SCAN+rVV10 gives TeAs2 (P-3m1, no. 164) (at 1 gigapascals) an atomic volume of 23.6 Å³/atom.

PET-OMat-S (machine-learned potential) gives L21 VFe2Al (biaxial ε∥ = -0.5%, (001) plane) a ΔE vs. the undeformed cell of 0.842 meV atom⁻¹ and an average in-plane stress (tensile positive) of -2.308 GPa.

PET-MAD-S 1.6 (machine-learned potential) predicts that Ba2IrCuGa4 (Amm2, no. 38) has a heat of formation of -0.52 eV/atom.

MACE-MPA-0 (machine-learned potential) predicts that YSb2 (P4/nmm) has a heat of formation of -0.68 eV/atom.